Computed values

## reaction Hf(N(CH3)2)2(NH2)(Cp)* → Hf(N(CH3)2)2(Cp)* + NH2* on Hf/N-terminated HfN(100)
optB88-vdW//rev-vdW-DF2 results
remark: the same calculation in rev-vdW-DF2 missed its lab check
forward barrier Ea,fwd, referenced to the adsorbed reactant: 0.86 eV

## loss of one H from BH2OC(CH3)(CHC(CH3)(O))* to form BHOC(CH3)(CHC(CH3)(O))* and H* on ruthenium (10-15)
r²SCAN+rVV10//rev-vdW-DF2 results
remark: the same calculation in rev-vdW-DF2 missed its lab check; a lower, chelated state may have been missed
forward barrier Ea,fwd, referenced to the adsorbed reactant: 0.08 eV

## reaction Pt(MeCp)(CH3)2* → Pt(CH3)2* + (MeCp)* on Si-terminated PtSi(011) (axes b < a < c)
r²SCAN+rVV10//rev-vdW-DF2 results
remark: the same calculation in rev-vdW-DF2 missed its lab check
forward barrier Ea,fwd, referenced to the adsorbed reactant: 0.35 eV

## reaction Ni(EtCp)2* → Ni(EtCp)* + (EtCp)* on Al/Ni-terminated NiAl(110) precovered with 21.9 Ni per nm², lateral cell area: 1.64 nm²
RPBE//rev-vdW-DF2 results
remark: the program warned about an electronic state; may include the slab's own magnetism; the path may rise further; only an estimate, as no saddle converged
forward barrier Ea,fwd, referenced to the adsorbed reactant: 1.46 eV

## reaction Me-amd* → CH3CNCH3* + CH3N* on Co/Si-terminated CoSi2(110), Me-amd: N,N'-dimethylacetamidinate
optB88-vdW//rev-vdW-DF2 results
remark: the same calculation in rev-vdW-DF2 missed its lab check
forward barrier Ea,fwd, referenced to the adsorbed reactant: 0.75 eV

## the reaction Cu(CH3N(CH3)CH2C(CH3)O)* → Cu* + CH3N(CH3)CH2C(CH3)O* on Al/Cu-terminated θ-CuAl2(101)
RPBE//rev-vdW-DF2 results
remark: the saddle has no imaginary mode on a rigid slab; the barrier may be too low, as DFT didn't follow the whole path; an earlier saddle may be higher
forward barrier Ea,fwd, referenced to the adsorbed reactant: 0.47 eV

## reaction HCl* → Cl* + H* on Al/Rh-terminated RhAl(110) precovered with 7.9 P per nm², lateral cell area: 1.01 nm²
rev-vdW-DF2 results
remark: this method missed its lab check on clean surfaces' barriers; the layer has a lower arrangement that the search missed; the surface itself rearranges; the search may have missed a lower arrangement of the layer
forward barrier Ea,fwd, referenced to the adsorbed reactant: 0.02 eV
ETS − E(gas-phase reactant): -0.37 eV

## fragmentation of surface-bound Al(CH3)2Cl into surface-bound Al(CH3)Cl and CH3 on aluminum-terminated Al3Ti(110) with 17.1 predeposited aluminum atoms per square nanometer, lateral cell area: 1.4 nm²
r²SCAN+rVV10//rev-vdW-DF2 results
remark: the same calculation in rev-vdW-DF2 missed its lab check on clean surfaces' barriers; the barrier may be too high, as the path starts above the reactants' lowest state
forward barrier Ea,fwd, referenced to the adsorbed reactant: 0.21 eV
ETS − E(gas-phase reactant): -0.69 eV

## TiF4* → TiF3* + F* on Si-terminated C54-TiSi2(111) with 17.6 H/nm² preadsorbed, lateral cell area: 1.36 nm²
RPBE//rev-vdW-DF2 results
remark: the surface itself rearranges; the layer has a lower arrangement that the search missed; the layer rearranges into a higher form than its reference, and a lower one may exist; the search may have missed a lower arrangement of the layer; may include a further rebuilding of the surface; the reactant is unbound in this method, so this means little
forward barrier Ea,fwd, referenced to the adsorbed reactant: 1.26 eV

## reaction Rh(CH2CHCHCH2)(Cp)* → Rh(CH2CHCHCH2)* + (Cp)* on Rh(211) precovered with 7.9 O per nm², lateral cell area: 1.78 nm²
RPBE//rev-vdW-DF2 results
remark: the layer rearranges into a higher form than its reference, and a lower one may exist; the saddle is mainly another motion than the bond's breaking; the reactant is unbound in this method, so this means little
forward barrier Ea,fwd, referenced to the adsorbed reactant: 0.38 eV

## reaction RuCp2* → Ru(cyclo[CCHCHCHCH])(Cp)* + H* on Al/Ru-terminated RuAl(110)
RPBE//rev-vdW-DF2 results
remark: the reactant is unbound in this method, so this means little
forward barrier Ea,fwd, referenced to the adsorbed reactant: 0.44 eV

## the reaction CH3CH(CH3)OH* → CH3CH(CH3)O* + H* on Ir(111) precovered with 2.9 CH2CHCH2 per nm², 1.03 nm² cell
optB88-vdW//rev-vdW-DF2 results
remark: the same calculation in rev-vdW-DF2 missed its lab check on clean surfaces' barriers; the layer rearranges into a higher form than its reference, and a lower one may exist
forward barrier Ea,fwd, referenced to the adsorbed reactant: 0.56 eV

## the reaction Mo(cyclo[CCHCHCHCH])* → Mo* + cyclo[CCHCHCHCH]* on Mo/N-terminated β-Mo2N(001)
RPBE//rev-vdW-DF2 results
remark: DFT didn't follow the whole path
forward barrier Ea,fwd, referenced to the adsorbed reactant: 1.42 eV

## bond cleavage in SiH(CH3)3* to yield Si(CH3)3* and H* on Mo(110) with an acetylacetonate adlayer of 2.3 ligands nm⁻², 1.75 nm² cell, acac: acetylacetonate
rev-vdW-DF2 results
remark: this method missed its lab check on clean surfaces' barriers; the layer has a lower arrangement that the search missed
forward barrier Ea,fwd, referenced to the adsorbed reactant: 0.55 eV
ETS − E(gas-phase reactant): 0.11 eV

## CH3O* → CH3* + O* on the Mo/Si-terminated (110) surface of tetragonal MoSi2
optB88-vdW//rev-vdW-DF2 results
remark: the same calculation in rev-vdW-DF2 missed its lab check
forward barrier Ea,fwd, referenced to the adsorbed reactant: 1.24 eV

## the reaction AlClI* → AlI* + Cl* on Al-terminated D023-ZrAl3(110)
r²SCAN+rVV10//rev-vdW-DF2 results
remark: the same calculation in rev-vdW-DF2 missed its lab check
forward barrier Ea,fwd, referenced to the adsorbed reactant: 0.36 eV

## elementary step CH2N* → CH2* + N* at the Si/Ti-terminated (0001) surface of Ti5Si3
optB88-vdW//rev-vdW-DF2 results
remark: the same calculation in rev-vdW-DF2 missed its lab check; the program warned about an electronic state
forward barrier Ea,fwd, referenced to the adsorbed reactant: 1.00 eV

## Si3H8* → SiH3SiH2SiH2* + H* on CsCl-type RuSi(110), Ru/Si termination, 3.1 PF3 per nm² precoverage, lateral cell area: 0.97 nm²
rev-vdW-DF2 results
remark: this method missed its lab check on clean surfaces' barriers; an adsorbate has partly split; it may split as it lands; the top lies below the separated reactants or products
forward barrier Ea,fwd, referenced to the adsorbed reactant: -0.01 eV

## Si3H8* dissociation to SiH3SiH2SiH2* + H* on the Ni/Si termination of NiSi(111), EtCp-precovered at 1.9 nm⁻², lateral cell area: 1.54 nm²
rev-vdW-DF2 results
remark: this method missed its lab check on clean surfaces' barriers; a lower path, on which other bonds change too, may exist
forward barrier Ea,fwd, referenced to the adsorbed reactant: 0.67 eV
transition-state energy relative to the separately adsorbed products: 1.85 eV
ETS − E(gas-phase reactant): 0.03 eV

## the reaction PF2O* → PFO* + F* on Co(0001)
r²SCAN+rVV10//rev-vdW-DF2 results
remark: the same calculation in rev-vdW-DF2 missed its lab check
forward barrier Ea,fwd, referenced to the adsorbed reactant: 1.13 eV

## surface reaction WOCl4* → WOCl3* + Cl* on silicon-terminated tetragonal WSi2(112) precovered with 4.8 CH3/nm², lateral cell area: 1.24 nm²
r²SCAN+rVV10//rev-vdW-DF2 results
remark: the same calculation in rev-vdW-DF2 missed its lab check on clean surfaces' barriers; includes a transfer of charge that depends on the cell, and is probably overstated; the surface itself rearranges; the layer rearranges into a higher form than its reference, and a lower one may exist; DFT didn't follow the whole path
forward barrier Ea,fwd, referenced to the adsorbed reactant: 1.27 eV

## the reaction SiH3CH3* → CH3* + SiH3* on Co/Si-terminated CoSi(100) precovered with 20.5 Co per nm², 1.17 nm² cell
optB88-vdW//rev-vdW-DF2 results
remark: the same calculation in rev-vdW-DF2 missed its lab check on clean surfaces' barriers; a pose with a barely broken bond is lower; an adsorbed state may be short-lived; it may split as it lands; the path may rise further; only an estimate, as no saddle converged; further bonds break past the saddle
forward barrier Ea,fwd, referenced to the adsorbed reactant: 0.29 eV

## dissociation of adsorbed Mo(CH3NCH2) into adsorbed Mo and adsorbed CH3NCH2 on the Si-terminated Mo5Si3(110) surface
r²SCAN+rVV10//rev-vdW-DF2 results
remark: the same calculation in rev-vdW-DF2 missed its lab check
forward barrier Ea,fwd, referenced to the adsorbed reactant: 1.60 eV

## the reaction CH2CH2N(CH2)CH2* → CH2CH2NCH2* + CH2* on Al-terminated Ni2Al3(10-11)
optB88-vdW//rev-vdW-DF2 results
remark: the same calculation in rev-vdW-DF2 missed its lab check
forward barrier Ea,fwd, referenced to the adsorbed reactant: 1.47 eV

## the reaction Ti(CH3)Cp2* → Ti(CH3)(Cp)* + (Cp)* on N/Ti-terminated TiN(100)
optB88-vdW//rev-vdW-DF2 results
remark: the same calculation in rev-vdW-DF2 missed its lab check
forward barrier Ea,fwd, referenced to the adsorbed reactant: 0.13 eV

## reaction CH3* → CH2* + H* on Al-terminated Al3Ta(110) precovered with 8.6 CH3 per nm², lateral cell area: 1.4 nm²
rev-vdW-DF2 results
remark: this method missed its lab check on clean surfaces' barriers; the layer has a lower arrangement that the search missed; the layer rearranges into a higher form than its reference, and a lower one may exist; a lower path, on which other bonds change too, may exist; the barrier may be too low, as DFT didn't follow the whole path
forward barrier Ea,fwd, referenced to the adsorbed reactant: 0.79 eV
transition-state energy relative to that on the clean surface, both referenced to the gas phase: 0.55 eV

## the reaction Mo(CH3NCH2)* → Mo* + CH3NCH2* on Si-terminated Mo3Si(110) precovered with 17.7 Si per nm², 1.35 nm² cell
r²SCAN+rVV10//rev-vdW-DF2 results
remark: the same calculation in rev-vdW-DF2 missed its lab check on clean surfaces' barriers; the surface itself rearranges; the barrier may be too high, as the path starts above the reactants' lowest state; the search may have missed a lower arrangement of the layer; only an estimate, as no saddle converged
forward barrier Ea,fwd, referenced to the adsorbed reactant: 1.63 eV

## SiHF* → SiF* + H* on Si-terminated HfSi(210) (b < c < a)
r²SCAN+rVV10//rev-vdW-DF2 results
remark: the same calculation in rev-vdW-DF2 missed its lab check
forward barrier Ea,fwd, referenced to the adsorbed reactant: 0.62 eV